Within r2SCAN meta-GGA, TaMoGa in No. 107 is found to have a permittivity at 633 nm (ε1) of 11 and a permittivity at 633 nm (ε2) of 26.
HfZrCu2Si4 in No. 99 was studied in r2SCAN meta-GGA, where its plasma frequency equals 4.32 eV, its rms Fermi velocity equals 5.59 ×10⁵ m/s, its resistivity times mean free path equals 15.6 ×10⁻¹⁶ Ω m², its lowest plasma frequency equals 3.50 eV, its highest plasma frequency equals 4.67 eV and its resistivity times mean free path along best axis equals 13.5 ×10⁻¹⁶ Ω m².
K2La(NO3)5·2H2O in No. 43 was studied in r2SCAN meta-GGA, where its field gradient Vzz (K) equals 0.96 ×10²¹ V/m², its field gradient's asymmetry (K) equals 0.72, its quadrupole coupling size (K) equals 1.40 MHz, its highest NQR line (K) equals 0.759 MHz, its field gradient Vzz (La) equals 2.16 ×10²¹ V/m² and its field gradient's asymmetry (La) equals 0.57.
Within r2SCAN meta-GGA, AgZn in No. 141 is found to have a field gradient Vzz (Ag) of -3.52 ×10²¹ V/m², a field gradient's asymmetry (Ag) of 0.00, a field gradient Vzz (Zn) of 0.79 ×10²¹ V/m², a field gradient's asymmetry (Zn) of 0.00, a quadrupole coupling size (Zn) of 2.33 MHz and a highest NQR line (Zn) of 0.700 MHz.
Within r2SCAN+rVV10, C24H34N2O12 in P-1 is found to have an energy above hull of 143 meV/atom, a cohesive energy of 4.73 eV/atom and a density of 1.41 g/cm³.
Within r2SCAN+rVV10, SrCaY2Te4 in P2/m is found to have a permittivity at 633 nm (ε1) of 2.5 and a permittivity at 633 nm (ε2) of 1.8.
C15H17ClO in No. 4 was studied in r2SCAN + spin-orbit coupling, where its valence spin splitting equals 0.00 meV and its conduction spin splitting equals 0.00 meV.
HfV2Mo in No. 71 was studied in r2SCAN meta-GGA, where its elastic constant (C44) equals 64.4 GPa, its elastic constant (C55) equals 72.5 GPa and its elastic constant (C66) equals 44.0 GPa.
Within r2SCAN+rVV10, TlAg2TcCl8 in No. 2 is found to have a nearest neighbours (Tc–Cl) of 2.35 Å, a nearest neighbours (Ag–Cl) of 2.52 Å and a nearest neighbours (Tl–Cl) of 2.73 Å.
Within r2SCAN meta-GGA, Ba2Pt3Zn5 in No. 72 is found to have a states at the Fermi level per eV per atom of its element (Ba 5d) of 0.47, a states at the Fermi level per eV per atom of its element (Pt 5d) of 0.18 and a states at the Fermi level per eV per atom of its element (Zn 3d) of 0.007.
CuGaSn in R-3m was studied in r2SCAN meta-GGA, where its interband ε2 (0.5 eV) equals 43, its interband ε2 (0.75 eV) equals 17, its interband ε2 (1 eV) equals 13, its interband ε2 (1.25 eV) equals 18, its interband ε2 (1.5 eV) equals 41 and its interband ε2 (2 eV) equals 37.
Ca3Fe2Hf2SiO12 in No. 142 was studied in r2SCAN+U, where its distance to the next valence band of its spin equals 0.00 eV.
Ca3Ir2Si4 in No. 12 was studied in r2SCAN meta-GGA, where its wavelength (dip in reflectance) equals 490 nm and its reflectance (dip in reflectance) equals 38 %.
Within r2SCAN shifted to the HSE06 gap + spin-orbit coupling, RbK2BiCl6 in No. 146 is found to have an onset of direct absorption at 1 per μm of 4.03 eV, a calculated onset above band gap of 0.01 eV, an onset of direct absorption at 10 per μm of 4.03 eV, a direct absorption at 589 nm of 0.00 per μm and an efficiency of an ideal solar cell 0.5 μm thick by direct absorption of 0.0 %.
Mg3Ag4Ga2 in No. 12 was studied in r2SCAN meta-GGA, where its mean Bader basin volume (Mg) equals 6.5 Å³, its mean Bader basin volume (Ag) equals 24.9 Å³ and its mean Bader basin volume (Ga) equals 21.5 Å³.
Ga3Bi in P4mm was studied in r2SCAN meta-GGA, where its resistivity times mean free path along worst axis equals 14.1 ×10⁻¹⁶ Ω m².
Within r2SCAN meta-GGA, Ca2SnO4 in No. 56 is found to have a hole mass (along b) of 3.4 m_e, a hole mass (along a) of 4.1 m_e and a hole mass (along c) of 14 m_e.
Hf3NiIr2Al3 in No. 189 was studied in r2SCAN meta-GGA, where its nearest neighbours (Ni–Al) equals 2.45 Å and its nearest neighbours (Hf–Ir) equals 2.75 Å.
rutile-type CaBr2 in No. 136 was studied in HSE06 hybrid DFT, where its calculated least direct gap equals 5.81 eV and its calculated band gap with spin-orbit coupling equals 5.79 eV.
Within r2SCAN meta-GGA, HfNbC2 in No. 166 is found to have a mean Bader charge (Hf) of 2.03 e, a mean Bader charge (Nb) of 1.88 e and a mean Bader charge (C) of -1.96 e.
TlCuTe in No. 187 was studied in r2SCAN+rVV10, where its states at Fermi level with spin-orbit coupling equals 0.14 per eV per atom.
Within r2SCAN meta-GGA, Dy2Fe2Si2C in No. 12 is found to have an elastic constant (C11) of 220 GPa, an elastic constant (C12) of 45.1 GPa, an elastic constant (C13) of 37.3 GPa, an elastic constant (C22) of 242 GPa, an elastic constant (C23) of 88.5 GPa and an elastic constant (C33) of 196 GPa.
Within r2SCAN meta-GGA, LaAg5 in No. 216 is found to have a calculated band gap of 0.00 eV.
TiWB4 in No. 71 was studied in r2SCAN meta-GGA, where its shear modulus equals 227 GPa, its Young's modulus equals 545 GPa, its Poisson ratio equals 0.20, its density equals 8.89 g/cm³, its hydrostatic bulk modulus equals 304 GPa and its universal anisotropy index equals 0.19.